HSE06-D3(BJ)//r2SCAN+rVV10 predicts that the reaction Si3H8(g) + H* → SiH3* + Si2H6(g) (exchange with a surface group; the two bonds swap partners) at a surface Ge atom on (111) face of germanium capped with hydrogen atoms (in-plane supercell area 1.25 nm²) (remark: not checked against measurements) has a transition-state energy relative to the adsorbed state of 2.10 eV, an E_TS − E(separated reactants) of 1.59 eV, a ΔE‡_rev (adsorbed products) of 2.39 eV and an overall activation energy, largest rise from any state to a later one, with desorption included of 2.10 eV.
HSE06-D3(BJ)//r2SCAN+rVV10 predicts that the reaction BuPO3H2 → O2P(OH)Bu* + H* (by O-H scission; BuPO3H2 = butylphosphonic acid) on a-TiO2 (4.1 OH/nm²) (in-plane cell area 1.46 nm²) (remark: r2SCAN+rVV10 missed its lab check on barriers; one patch of a glass that a learned potential made) has a ΔE‡ (from the adsorbed state) of 0.39 eV and an energy of the transition state with respect to the separated reactants of -1.93 eV.
ωB97M-V//r2SCAN+rVV10 gives the reaction Si-H* + SiH3Cl → Si-SiH2Cl* + H2 on Si(100)-(2×1) with two H per dimer, one on each dimer atom (in-plane cell area 1.18 nm²) (remark: r2SCAN+rVV10 missed its lab check on barriers) a ΔE‡ (from the adsorbed state) of 2.41 eV and an energy of the transition state with respect to the separated reactants of 2.07 eV.
rev-vdW-DF2//r2SCAN+rVV10 predicts that the reaction C5H4N* + H2O → pyridine + OH* at a full inhibitor layer of pyridine (bound by pyridine → C5H4N* + ½ H2; 4.7 per nm²) on Cu(111) (clean surface) (in-plane cell area 1.48 nm²) (remark: r2SCAN+rVV10 missed its lab check on layers' densities and losses; a higher saddle may lie on the way) has a ΔE‡ (from the adsorbed state) of 1.02 eV and an energy of the transition state with respect to the separated reactants of 0.75 eV.
r2SCAN+rVV10 gives the etch step (*O)3SiF + HCl(g) → (*O)2SiClF + *OH (HCl breaking the Si-O back bond) on hydroxylated α-cristobalite SiO2(101) surface with a single-silanol density of 4.9 OH/nm² (1.63 nm² slab cell) (remark: this method missed its lab check on barriers) a ΔE‡ relative to the adsorbed state of 1.57 eV, an E_TS − E_separated reactants of 1.09 eV and a reverse activation energy of 0.32 eV.
RPBE//r2SCAN+rVV10 predicts that the etch step (*Ge)(*Si)(*SiCl)GeCl + HCl(g) → (*Ge)(*Si)GeCl2 + *SiHCl (HCl breaking the Ge-Si dimer bond) on Si0.5Ge0.5(100)-(2×1), with one Cl on each dimer atom (at the Ge that starts bonded to Cl at 2.16, Si at 2.41, Si at 2.47 and Ge at 2.44 Å, whose 2.47 Å bond breaks, 1.22 nm² cell) (remark: r2SCAN+rVV10 missed its lab check on barriers; a lower path may exist; one random arrangement of the alloy) has an intrinsic activation barrier (referenced to the adsorbed reactants) of 2.29 eV, an energy of the transition state with respect to the infinitely separated reactants of 2.33 eV, a reverse activation energy of 1.31 eV and an overall energy barrier (largest rise from any state to a later one) of 2.33 eV.
r2SCAN+rVV10 gives the etch step *HfCl2 + HCl(g) → *HfCl2-Cl + H (on 1 O) (HCl splitting its H-Cl bond) on chlorinated monoclinic HfO2(-111) at 2.3 terminal plus 6.9 bridging Cl per nm² (at a site where one Hf atom starts bonded to O at 1.98, O at 2.03, O at 2.06, O at 2.17, O at 2.31, Cl at 2.42, Cl at 2.73 Å, 1.31 nm² cell) (remark: not checked against measurements; includes the strain of a crowded layer) a ΔE‡ relative to the adsorbed state of 2.16 eV, an E_TS − E_separated reactants of 1.88 eV, a reverse activation energy of 0.13 eV and an overall barrier (largest rise from any state to a later one) of 2.16 eV.
rev-vdW-DF2//r2SCAN+rVV10 predicts that the reaction N-H* + Ru(PhEt)(Et-chd) → N-Ru(PhEt)(Et-chd·H)* (Ru(PhEt)(Et-chd) = (1-ethyl-1,4-cyclohexadiene)(ethylbenzene)ruthenium) on AlN(0001) with every outermost Al atom capped, 75% by NH2 and 25% by NH3 (in-plane cell area 1.00 nm²) (remark: r2SCAN+rVV10 missed its lab check on barriers; a lower path may exist; crowded by its periodic images; the polar slab has an unscreened field) has a ΔE‡ (from the adsorbed state) of 2.75 eV.